Simulation summary

TiTcO4 (space group I41md), start: r²SCAN | spin-polarised G0W0@r2SCAN | energy of the lowest unoccupied d state above the CBM (G0W0 from r2SCAN) 0.00 eV
Y2CuFeO5 (space group Pmn21), start: r²SCAN | spin-polarised G0W0@r2SCAN | energy of the lowest unoccupied d state above the CBM (G0W0 from r2SCAN) 0.00 eV
trigonal VAs₂O₆ (space group No. 162), start: r²SCAN | spin-polarised G0W0@r2SCAN | energy of the lowest unoccupied d state above the CBM (G0W0 from r2SCAN) 2.56 eV
double perovskite RuNiLa₂O₆, start: r²SCAN | spin-polarised G0W0@r2SCAN | energy of the lowest unoccupied d state above the CBM (G0W0 from r2SCAN) 0.00 eV
orthorhombic VAlBO₄ (space group No. 62), start: r²SCAN | spin-polarised G0W0@r2SCAN | energy of the lowest unoccupied d state above the CBM (G0W0 from r2SCAN) 0.44 eV
monoclinic CaV₂TcO₈ (calcium vanadium technetium oxide) (space group No. 12), start: r²SCAN | spin-polarised G0W0@r2SCAN | energy of the lowest unoccupied d state above the CBM (G0W0 from r2SCAN) 0.00 eV